Calculated properties

| crystal | symmetry | system | theory | net spin moment of the cell [μB] | largest spin moment on one atom [μB] |
|---|---|---|---|---|---|
| hafnium silicate (HfSiO₄) | F4̄3m, No. 216 | In_Si, site fraction 1/4 | PBE | 1 | 0.059 |